First-principles data

Mg2HgSe2Te in Cm, #8; r²SCAN; ΔHf: -0.9 eV/atom
Lu3NiAl3Ge2 in P-62m, #189; r2SCAN-L (remark: doubtful: it includes the strain energy of another functional's geometry); ΔHf: -0.7 eV/atom
CaScAg2Ge2 in P-3m1, #164; MACE-MPA-0 (machine-learned potential); ΔHf: -0.5 eV/atom
RuRh3Al4 in P4/mmm, #123; GGA-PBEsol; ΔHf: -1.0 eV/atom